DFT results

PW6B95-D3(BJ)//ωB97X-D3(BJ) predicts that the oxidative addition step from Ru(dmbd)(CO)2 and CH3CH2I to Ru(C2H5)(dmbd)I(CO)2 (gas phase) (dmbd: 2,3-dimethylbutadiene) (remark: the same calculation in ωB97M-V missed its lab check on activation energies; backside and radical paths weren't searched) has an activation enthalpy at 298 K (from separated reactants, singlet path) of 43.3 kJ/mol. CCSD(T)//ωB97X-D3(BJ) gives the gas-phase abstraction CuCl + SiH3 → Cu + SiH3Cl (remark: the same calculation in ωB97M-V missed its lab check on activation energies; its basis overbinds saddles with such heavy atoms, so the barrier is probably too low) an activation enthalpy at 298 K (from separated reactants, doublet path) of -60.3 kJ/mol. ωB97M-V//PBE0-D3(BJ) gives the gas-phase reaction SbI3 + HF → SbFI2 + HI (remark: not checked against measurements; the barrier from the reactants' complex may be much higher) an activation enthalpy at 298 K (one step, from separated reactants) of 68.7 kJ/mol, a Gibbs energy of activation at 298 K and 1 bar (one step, from separated reactants) of 107 kJ/mol, a Gibbs energy of activation at 500 K and 1 bar (one step, from separated reactants) of 135 kJ/mol and a Gibbs energy of activation at 700 K and 1 bar (one step, from separated reactants) of 162 kJ/mol. ωB97M-V//PBE0-D3(BJ) predicts that the gas-phase reaction Si(OMe)3(StBu) → Si(OMe)3(SH) + Me2C=CH2 (remark: not checked against measurements) has an activation enthalpy at 298 K (one step) of 206.2 kJ/mol, a Gibbs energy of activation at 298 K and 1 bar (one step) of 202 kJ/mol, a Gibbs energy of activation at 500 K and 1 bar (one step) of 199 kJ/mol and a Gibbs energy of activation at 700 K and 1 bar (one step) of 197 kJ/mol. PW6B95-D3(BJ)//ωB97X-D3(BJ) gives the gas-phase protolysis Rh(C2H4)2Cp + N2H4 → Rh(NH2NH)(C2H4)2 + CpH (remark: the same calculation in ωB97M-V missed its lab check on activation energies) an activation enthalpy at 298 K (from separated reactants, singlet path) of 138.2 kJ/mol. ωB97M-V//PBE0-D3(BJ) gives the gas-phase reaction SbH2(vinyl) → SbH + C2H4 (remark: not checked against measurements; the products need a change of spin) an activation enthalpy at 298 K (one step) of 148.6 kJ/mol, a Gibbs energy of activation at 298 K and 1 bar (one step) of 150 kJ/mol, a Gibbs energy of activation at 500 K and 1 bar (one step) of 150 kJ/mol and a Gibbs energy of activation at 700 K and 1 bar (one step) of 151 kJ/mol. PBE0-D3(BJ) gives the gas-phase reaction HfI4 + H2O → HfI3(OH) + HI (remark: not checked against measurements; the barrier from the reactants' complex may be much higher) an activation enthalpy at 298 K (one step, from separated reactants) of 16.6 kJ/mol and an activation entropy at 298 K and 1 bar (one step, from separated reactants) of -129 J/(mol K). PBE0-D3(BJ) predicts that the gas-phase reaction TeHPh → Te + C6H6 (remark: not checked against measurements; the products need a change of spin) has an activation enthalpy at 298 K (one step) of 123.5 kJ/mol and an activation entropy at 298 K and 1 bar (one step) of -14 J/(mol K).